DFT results

- a-InGaO (In:Ga = 1:2), O atom (bonded to 2 In and 1 Ga at 1.83 to 2.15 Å), quenched sample no. 5, free of defects: DFT (r2SCAN) (remark: such values missed their lab check; a learned potential made the glass) C_Q(¹⁷O) 4.66 MHz, η (EFG) 0.43
- a-InZnO (In:Zn = 1:5), O atom (bonded to 2 In and 2 Zn at 1.95 to 2.44 Å), quenched sample no. 6, free of defects: HSE06 on r2SCAN geometries (remark: such values missed their lab check; a learned potential made the glass) C_Q(¹⁷O) -2.16 MHz
- a-InGaO (In:Ga = 2:1), O atom (bonded to 3 In; 3.99 Å from the defect) at interstitial H (charge -1; as a hydroxyl; nearest metals Ga at 2.4 Å, In at 2.7 Å, In at 2.8 Å, Ga at 2.8 Å and In at 3.0 Å): HSE06 on r2SCAN geometries (remark: such values missed their lab check; a learned potential made the glass; it may ionize in a larger cell; metals trap two of the electrons, and in HSE06 such forms are almost never as stable as charge +1) C_Q(¹⁷O) -3.63 MHz
- amorphous In-Ga oxide (In:Ga = 1:5), O atom (bonded to 1 In and 2 Ga; 3.20 Å from the defect) at an O vacancy (charge +2; the missing O was bonded to 1 In and 2 Ga; nearest metals Ga at 1.7 Å, Ga at 2.3 Å, In at 2.5 Å, Ga at 3.0 Å and Ga at 3.2 Å): HSE06 on r2SCAN geometries (remark: such values missed their lab check; a learned potential made the glass) C_Q(¹⁷O) 4.30 MHz
- a-GaZnO (Ga:Zn = 5:1), O atom (bonded to 3 Ga; 3.20 Å from the defect) at an O vacancy (charge 0; the missing O was bonded to 2 Ga and 1 Zn; nearest metals Ga at 1.4 Å, Ga at 1.6 Å, Zn at 2.3 Å, Ga at 2.8 Å and Ga at 3.2 Å): LAK on r2SCAN geometries (remark: such values missed their lab check; a learned potential made the glass) C_Q(¹⁷O) 4.60 MHz
- amorphous oxide with a metal composition of In:Ga:Zn = 3:2:1, O atom (neighbours Ga at 1.88 Å (which has 4 O), Ga at 1.95 Å (3 O), Zn at 2.01 Å (5 O), In at 2.32 Å (5 O); 2.52 Å from the defect) at an O vacancy (charge 0; the missing O was bonded to 2 In, 1 Ga and 1 Zn; nearest metals Zn at 1.5 Å, Ga at 1.7 Å, In at 2.2 Å, In at 2.7 Å and In at 3.2 Å): DFT (r2SCAN) (remark: such values missed their lab check; a learned potential made the glass) C_Q(¹⁷O) -3.67 MHz, η (EFG) 0.77
- a-InGaO (In:Ga = 3:1), O atom (bonded to 2 In and 1 Ga at 1.87 to 2.11 Å), quenched sample no. 6, free of defects: DFT (r2SCAN) (remark: such values missed their lab check; a learned potential made the glass) C_Q(¹⁷O) 3.47 MHz, η (EFG) 0.66
- amorphous In-Ga-Zn oxide (In:Ga:Zn = 2:3:1), O atom (bonded to 3 Ga; 2.97 Å from the defect) at an O vacancy (charge +2; the missing O was bonded to 1 In, 2 Ga and 1 Zn; nearest metals Zn at 2.2 Å, Ga at 2.3 Å, Ga at 2.3 Å, In at 2.5 Å and Ga at 3.3 Å): DFT (r2SCAN) (remark: such values missed their lab check; a learned potential made the glass; includes a lasting rearrangement of the glass) C_Q(¹⁷O) 6.52 MHz, η (EFG) 0.32
- amorphous oxide with a metal composition of In:Ga:Zn = 3:1:2, O atom (bonded to 2 In and 1 Ga; 2.58 Å from the defect) at an O vacancy holding two H (charge 0; as two H on metals; the missing O was bonded to 2 In, 1 Ga and 1 Zn; nearest metals In at 2.0 Å, In at 2.2 Å, Ga at 2.3 Å, Zn at 2.8 Å and Ga at 3.3 Å): DFT (r2SCAN) (remark: such values missed their lab check; a learned potential made the glass; includes a lasting rearrangement of the glass) C_Q(¹⁷O) 5.10 MHz, η (EFG) 0.52
- amorphous oxide with a metal composition of In:Ga:Zn = 2:1:3, O atom (bonded to 2 In, 1 Ga and 1 Zn; 2.78 Å from the defect) at an O vacancy holding two H (charge +2; as one H on metal and a hydroxyl; the missing O was bonded to 2 In and 2 Zn; nearest metals In at 2.1 Å, In at 2.2 Å, Zn at 2.6 Å, Zn at 3.1 Å and Zn at 3.2 Å): DFT (r2SCAN) (remark: such values missed their lab check; a learned potential made the glass) C_Q(¹⁷O) -2.48 MHz, η (EFG) 0.76
- a-GaZnO (Ga:Zn = 1:2), O atom (bonded to 2 Ga and 2 Zn at 1.89 to 2.27 Å), quenched sample no. 3, free of defects: DFT (r2SCAN) (remark: such values missed their lab check; a learned potential made the glass) C_Q(¹⁷O) -2.68 MHz, η (EFG) 0.77
- amorphous oxide with a metal composition of In:Ga:Zn = 3:1:1, O atom (bonded to 2 In and 1 Zn; 2.79 Å from the defect) at an O vacancy (charge +2; the missing O was bonded to 3 In and 1 Zn; nearest metals In at 2.5 Å, In at 2.6 Å, Zn at 2.7 Å, In at 2.9 Å and In at 3.4 Å): HSE06 on r2SCAN geometries (remark: such values missed their lab check; a learned potential made the glass) C_Q(¹⁷O) 3.04 MHz
- a-InGaO (In:Ga = 1:1), O atom (bonded to 2 In and 1 Ga; 3.49 Å from the defect) at an O vacancy holding two H (charge +2; as one H on metal and a hydroxyl; the missing O was bonded to 3 Ga; nearest metals Ga at 1.9 Å, Ga at 2.0 Å, Ga at 2.4 Å, In at 3.3 Å and Ga at 3.3 Å): LAK on r2SCAN geometries (remark: such values missed their lab check; a learned potential made the glass) C_Q(¹⁷O) 4.43 MHz
- a-GaZnO (Ga:Zn = 2:1), O atom (bonded to 1 Ga and 2 Zn; 3.21 Å from the defect) at an O vacancy holding one H (charge +1; as H on metal; the missing O was bonded to 2 Ga and 1 Zn; nearest metals Zn at 1.7 Å, Ga at 1.8 Å, Ga at 3.1 Å, Ga at 3.3 Å and Ga at 3.3 Å): LAK on r2SCAN geometries (remark: such values missed their lab check; a learned potential made the glass) C_Q(¹⁷O) -3.48 MHz
- amorphous oxide with a metal composition of In:Ga:Zn = 1:3:2, O atom (bonded to 2 In and 1 Ga; 3.39 Å from the defect) at an O vacancy (charge +2; the missing O was bonded to 1 In, 1 Ga and 2 Zn; nearest metals Ga at 2.0 Å, Zn at 2.1 Å, Zn at 2.5 Å, In at 2.7 Å and Ga at 3.5 Å): DFT (r2SCAN) (remark: such values missed their lab check; a learned potential made the glass; includes a lasting rearrangement of the glass; the sign means little, as η is near 1) C_Q(¹⁷O) 4.53 MHz, η (EFG) 0.91
- a-InZnO (In:Zn = 5:1), O atom (bonded to 3 In and 1 Zn; 2.89 Å from the defect) at interstitial H (charge +1; as a hydroxyl; nearest metals Zn at 2.5 Å, Zn at 2.5 Å, In at 2.7 Å, In at 2.7 Å and In at 2.8 Å): HSE06 on r2SCAN geometries (remark: such values missed their lab check; a learned potential made the glass) C_Q(¹⁷O) -1.66 MHz